Computed values

aqueous cleavage of the Si-N bond of Si(OSi(OH)3)(OH)2-NHSiH3 (a cluster model of nitride with silica on it) by H3PO4 with H3O⁺, associative route in 1 M pre-associated etchant with 3 extra explicit solvent waters by LC-ωPBE-D3(BJ)/SMD//B3LYP-D4 (remark: this method missed its lab check; ωB97M-V's Si-N barriers are far below those from measured etch rates) => Gibbs energy barrier at 25 °C (largest rise from the reactants or any minimum reached first) 26.9 kJ/mol, log10 of the Eyring rate per bond in s⁻¹ (25 °C, 1 mol/L of preassociated etchant) 8.1
cleavage of the Si–H bond in the Si(OSiH3)2(SiH3)–H cluster model of native silicon oxide by NH2O⁻ in aqueous solution, microsolvated by 3 extra waters, 1 mol/L etchant, associative route, not the most favorable path found by ωB97M-V/SMD//B3LYP-D4 (remark: this method missed its lab check; rough, as a constrained structure stands in for a saddle) => Gibbs energy barrier at 25 °C (largest rise from the reactants or any minimum reached first) 53.9 kJ/mol
cleavage of the B–O bond in the borosilicate glass model cluster B(OH)2–OSi(OH)3 by aqueous F⁻, 6 additional explicit H₂O, etchant at 1 mol L⁻¹, associative reaction path by LC-ωPBE-D3(BJ)/SMD//B3LYP-D4 (remark: this method missed its lab check) => Gibbs energy barrier at 25 °C (largest rise from the reactants or any minimum reached first) 59.0 kJ/mol, log10 of the Eyring rate per bond in s⁻¹ (25 °C, 1 mol/L of etchant) 2.5
Si–N scission by OH⁻(aq) at SiF2-NH in cyclo-SiF2NH(SiH2NH)3 (Si3N4 cluster model), microsolvated by 3 extra waters, 1 mol/L etchant, associative route, not the most favorable path found by PBE0-D3(BJ)/SMD//B3LYP-D4 (remark: this method missed its lab check; ωB97M-V's Si-N barriers are far below those from measured etch rates) => Gibbs energy barrier at 25 °C (largest rise from the reactants or any minimum reached first) 58.3 kJ/mol
Si cluster model SiH(SiH3)F-H undergoing Si-H oxidation by peroxyacetic acid in water, stepwise oxidation mechanism, 3 additional explicit waters, etchant concentration 1 mol/L by LC-ωPBE-D3(BJ)/SMD//B3LYP-D4 (remark: this method missed its lab check) => Gibbs energy barrier at 25 °C (largest rise from the reactants or any minimum reached first) 100.1 kJ/mol, log10 of the Eyring rate per bond in s⁻¹ (25 °C, 1 mol/L of etchant) -4.7
aqueous cleavage of the Si-C bond of Si(OH)F2-CH2SiH3 (a cluster model of SiC or SiCO) by OH⁻ with N(CH3)4⁺, associative route in 1 M pre-associated etchant with 3 extra explicit solvent waters by LC-ωPBE-D3(BJ)/SMD//B3LYP-D4 (remark: this method missed its lab check) => Gibbs energy barrier at 25 °C (largest rise from the reactants or any minimum reached first) 134.2 kJ/mol, log10 of the Eyring rate per bond in s⁻¹ (25 °C, 1 mol/L of preassociated etchant) -10.7
HO2⁻-mediated cleavage of the Si-N bond of the silicon nitride cluster model Si(NHSiH3)2(OH)-NHSiH3 in water, the O-O bond of HO2⁻ staying intact, 3 additional explicit H₂O, etchant at 1 mol L⁻¹, associative reaction path by LC-ωPBE-D3(BJ)/SMD//B3LYP-D4 (remark: this method missed its lab check; ωB97M-V's Si-N barriers are far below those from measured etch rates) => Gibbs energy barrier at 25 °C (largest rise from the reactants or any minimum reached first) 55.5 kJ/mol, log10 of the Eyring rate per bond in s⁻¹ (25 °C, 1 mol/L of etchant) 3.1
cleavage of the Si–O bond by H3PO4 in water for the Si(OH)3-OSiH3 cluster model of SiO2, etchant 1 mol dm⁻³, 1 additional explicit solvent water, associative mechanism by LC-ωPBE-D3(BJ)/SMD//B3LYP-D4 (remark: this method missed its lab check) => Gibbs energy barrier at 25 °C (largest rise from the reactants or any minimum reached first) 72.9 kJ/mol, log10 of the Eyring rate per bond in s⁻¹ (25 °C, 1 mol/L of etchant) 0.0
Si–N bond cleavage in SiF3-NHSi(CH3)3 (a cluster model of SiCN) by F⁻ in aqueous solution, microsolvated by 3 extra waters, 1 mol/L etchant, associative route, not the most favorable path found by ωB97M-V/SMD//B3LYP-D4 (remark: this method missed its lab check; ωB97M-V's Si-N barriers are far below those from measured etch rates) => Gibbs energy barrier at 25 °C (largest rise from the reactants or any minimum reached first) 56.9 kJ/mol
oxidative attack of H2O2 on the Si–Ge bond of the Si(GeH3)(OH)2–GeH3 cluster model of SiGe in water, stepwise oxidation mechanism, 2 additional explicit waters, etchant concentration 1 mol/L by PBE0-D3(BJ)/SMD//B3LYP-D4 (remark: this method missed its lab check; a lower path may exist; ωB97M-V's barriers for Ge and SiGe are far above those from measured etch rates) => Gibbs energy barrier at 25 °C (largest rise from the reactants or any minimum reached first) 101.1 kJ/mol, log10 of the Eyring rate per bond in s⁻¹ (25 °C, 1 mol/L of etchant) -4.9
aqueous acid attack by H3O⁺ on cluster-modeled ZrO2 (Zr(OH)3-OZr(OH)3) with hydrolytic Zr-O bond rupture, microsolvated by 6 additional H2O, c(etchant) = 1 mol/L, bond hydrolysis by r²SCAN-D4/SMD//B3LYP-D4 (remark: this method missed its lab check; the metal has fewer neighbors than in many solids, so may react far more easily than its film; the metal may hold too few waters; ωB97M-V's barriers on metals are below measured ones; forms with a further bridge, which can be much lower, were left out) => Gibbs energy barrier at 25 °C (largest rise from the reactants or any minimum reached first) 59.5 kJ/mol, log10 of the Eyring rate per bond in s⁻¹ (25 °C, 1 mol/L of etchant) 2.4
cleavage of the In–P bond by HF in water for the In(OH)2(H2O)-PH2 cluster model of InP, alternative path (not the lowest found) with the incoming ligand adding to the metal first, 2 extra explicit waters, 1 M etchant by PBE0-D3(BJ)/SMD//B3LYP-D4 (remark: this method missed its lab check; the metal has fewer neighbors than in many solids, so may react far more easily than its film; the metal may hold too few waters; ωB97M-V's barriers on metals are below measured ones) => Gibbs energy barrier at 25 °C (largest rise from the reactants or any minimum reached first) 85.1 kJ/mol